Crystal, Space group, System, measured, Method, Result
NH4Cd2F5, Pmmn, -, -, HSE06 hybrid DFT, calculated band gap 5.8 eV
Ba9Pd6O2, R-3, (3-1-21) surface, -, DFT (PBEsol), E_surf 0.5 J m-2
VWHg, Pbcm, -, -, r2SCAN meta-GGA, heat of formation 0.2 eV atom⁻¹
triclinic Bi17GdSSe18Te17, P1, -, -, r²SCAN+rVV10, crystallographic density D_x 7.17 g/cm3; energy relative to competing phases 67 meV/atom; energy of cohesion 2.98 eV atom⁻¹
ε-Bi2O3, Pccn, -, "Bi2O3 (bismite, P21/c): formation enthalpy = -137.4 kcal/mol", r²SCAN+rVV10, heat of formation -1.3 eV atom⁻¹
monoclinic KO2Sb, C2/c, -, -, r²SCAN+rVV10, crystallographic density D_x 4.43 g/cm3; energy relative to competing phases -34 meV/atom; energy of cohesion 4.05 eV atom⁻¹
BiAl2Se4, P4/nnc, -, -, HSE06 hybrid DFT, calculated lowest direct bandgap 3.06 eV; calculated band-gap energy (incl. SOC) 2.13 eV
Ge3MoTe3O2F16, C2, -, -, r2SCAN meta-GGA, r2SCAN-calculated ε_inf 3.12